Ce<sub>2</sub>SeF<sub>4</sub> [R-3m, rhombohedral]
functional: SOGGA
remark: doubtful: it includes the strain energy of another functional's geometry
E<sub>form</sub>: -3.39 eV/atom

Mg<sub>2</sub>ZnS<sub>2</sub>Se [Cmc2<sub>1</sub>, orthorhombic]
functional: PET-MAD-S 1.6+D3(BJ) (machine-learned potential)
E<sub>form</sub>: -1.42 eV/atom

ZrTi<sub>6</sub>SnSi<sub>3</sub> [R3m, rhombohedral]
functional: GGA-PBEsol
E<sub>form</sub>: -0.65 eV/atom

TiSbTe [Immm, orthorhombic]
functional: r2SCAN+SOC
remark: doubtful: it includes the strain energy of another functional's geometry
E<sub>form</sub>: -0.59 eV/atom

Ti<sub>2</sub>Pt<sub>3</sub>Zn<sub>2</sub> [R-3m, rhombohedral]
functional: optPBE-vdW
E<sub>form</sub>: -0.70 eV/atom

vacancy-ordered double perovskite K<sub>2</sub>TiCl<sub>6</sub> [Fm-3m, cubic]
functional: DFT-LDA
remark: doubtful: it includes the strain energy of another functional's geometry
E<sub>form</sub>: -1.98 eV/atom
measured: formation enthalpy -1747 kJ/mol

Nb3Ge [Cmcm]
functional: PET-MAD-S 1.6 (machine-learned potential)
E<sub>form</sub>: -0.25 eV/atom

HfNi<sub>2</sub>Te<sub>3</sub> [C2/m, monoclinic]
functional: optPBE-vdW
remark: doubtful: it includes the strain energy of another functional's geometry
E<sub>form</sub>: -0.43 eV/atom

TiCuSn<sub>4</sub> [P4/mcc, tetragonal]
functional: r2SCAN meta-GGA
E<sub>form</sub>: 0.02 eV/atom

Pb<sub>7</sub>Ga<sub>2</sub> [P-31m, trigonal]
functional: GGA-PBEsol
E<sub>form</sub>: 0.04 eV/atom

CdHgSSe [P3m1]
functional: PET-OMAD-S (machine-learned potential)
E<sub>form</sub>: -0.39 eV/atom

ordered Hg<sub>0.5</sub>Zn<sub>0.5</sub>S<sub>0.5</sub>Te<sub>0.25</sub>Se<sub>0.25</sub> [Cm, monoclinic]
functional: PET-MAD-S 1.6+D3(BJ) (machine-learned potential)
E<sub>form</sub>: -0.50 eV/atom

AgGeSeS2 [C2/m], sheet, 1 layer
functional: HSE06+D3(BJ)
remark: doubtful: it includes the strain energy of another functional's geometry
E<sub>form</sub>: -0.14 eV/atom

TiNb5Co4Ni2 [Imm2]
functional: BEEF-vdW
remark: doubtful: it includes the strain energy of another functional's geometry
E<sub>form</sub>: -0.16 eV/atom

TaPd<sub>2</sub>Cu [I4/mmm, tetragonal]
functional: mBEEF
remark: doubtful: it includes the strain energy of another functional's geometry
E<sub>form</sub>: -0.35 eV/atom

CoSnPb [P4/mbm]
functional: r2SCAN+rVV10
E<sub>form</sub>: 0.23 eV/atom